Simulation summary

Q: What does r2SCAN give for tetragonal CeIr₂B₂C in I4/mmm, #139?
A: The Ce 5d projected DOS at the Fermi level (states/eV per Ce atom) is 0.25, the Ce 4f projected DOS at the Fermi level (states/eV per Ce atom) is 0.92, the Ir 5d projected DOS at the Fermi level (states/eV per Ir atom) is 0.24, the B 2p projected DOS at the Fermi level (states/eV per B atom) is 0.046 and the C 2p projected DOS at the Fermi level (states/eV per C atom) is 0.046.

Q: What does r2SCAN give for monoclinic La₂YHfP₄ in P2/m, #10?
A: The La 5d projected DOS at the Fermi level (states/eV per La atom) is 0.30, the La 4f projected DOS at the Fermi level (states/eV per La atom) is 0.061, the Y 4d projected DOS at the Fermi level (states/eV per Y atom) is 0.22, the Hf 5d projected DOS at the Fermi level (states/eV per Hf atom) is 0.42 and the P 3p projected DOS at the Fermi level (states/eV per P atom) is 0.077.

Q: What does r2SCAN give for orthorhombic TiMo in Cmmm, #65?
A: The Ti 3d projected DOS at the Fermi level (states/eV per Ti atom) is 1.10 and the Mo 4d projected DOS at the Fermi level (states/eV per Mo atom) is 0.85.

Task: estimate the r2SCAN result for Ce3PrPm2N6 in C2/m.
Answer: Ce 5d projected DOS at the Fermi level (states/eV per Ce atom) 0.17, Ce 4f projected DOS at the Fermi level (states/eV per Ce atom) 1.50, Pr 5d projected DOS at the Fermi level (states/eV per Pr atom) 0.36, Pm 5d projected DOS at the Fermi level (states/eV per Pm atom) 0.31 and N 2p projected DOS at the Fermi level (states/eV per N atom) 0.035

Q: What does r2SCAN give for tetragonal Y₂MgZn₇ in P4̄m2, #115?
A: The Y 4d projected DOS at the Fermi level (states/eV per Y atom) is 1.35 and the Zn 3d projected DOS at the Fermi level (states/eV per Zn atom) is 0.011.

Q: What does r2SCAN give for rhombohedral LaSc₂Ag₂In₂ in R3̄m, #166?
A: The La 5d projected DOS at the Fermi level (states/eV per La atom) is 0.86, the La 4f projected DOS at the Fermi level (states/eV per La atom) is 0.15, the Sc 3d projected DOS at the Fermi level (states/eV per Sc atom) is 0.79, the Ag 4d projected DOS at the Fermi level (states/eV per Ag atom) is 0.075, the In 5s projected DOS at the Fermi level (states/eV per In atom) is 0.045 and the In 5p projected DOS at the Fermi level (states/eV per In atom) is 0.65.

Task: estimate the r2SCAN+rVV10 result for hexagonal Y₆AlSb₂ in P6̄2m, #189.
Answer: Y 4d projected DOS at the Fermi level (states/eV per Y atom) 0.83, Al 3p projected DOS at the Fermi level (states/eV per Al atom) 0.22, Sb 5s projected DOS at the Fermi level (states/eV per Sb atom) 0.005 and Sb 5p projected DOS at the Fermi level (states/eV per Sb atom) 0.076

Task: estimate the r2SCAN result for Mg2Rh12B7 in P-6.
Answer: Rh 4d projected DOS at the Fermi level (states/eV per Rh atom) 0.57 and B 2p projected DOS at the Fermi level (states/eV per B atom) 0.085

Task: estimate the r2SCAN result for tetragonal La₂NiRh₃Ga₄ in P4̄m2, #115.
Answer: La 5d projected DOS at the Fermi level (states/eV per La atom) 0.66, La 4f projected DOS at the Fermi level (states/eV per La atom) 0.088, Ni 3d projected DOS at the Fermi level (states/eV per Ni atom) 0.54, Rh 4d projected DOS at the Fermi level (states/eV per Rh atom) 0.51, Ga 4s projected DOS at the Fermi level (states/eV per Ga atom) 0.056 and Ga 4p projected DOS at the Fermi level (states/eV per Ga atom) 0.46

Q: What does r2SCAN give for tetragonal VFe₃Ni₄ in I4/mmm, #139?
A: The V 3d projected DOS at the Fermi level (states/eV per V atom) is 0.73, the Fe 3d projected DOS at the Fermi level (states/eV per Fe atom) is 0.47 and the Ni 3d projected DOS at the Fermi level (states/eV per Ni atom) is 0.31.

Q: What does r2SCAN give for tetragonal Mg₈Sn in I4/mmm, #139?
A: The Sn 5s projected DOS at the Fermi level (states/eV per Sn atom) is 0.044 and the Sn 5p projected DOS at the Fermi level (states/eV per Sn atom) is 0.30.

Q: What does r2SCAN give for monoclinic Sc₅Ga₅Al₂ in C2/m, #12?
A: The Sc 3d projected DOS at the Fermi level (states/eV per Sc atom) is 0.71, the Ga 4s projected DOS at the Fermi level (states/eV per Ga atom) is 0.023, the Ga 4p projected DOS at the Fermi level (states/eV per Ga atom) is 0.22 and the Al 3p projected DOS at the Fermi level (states/eV per Al atom) is 0.22.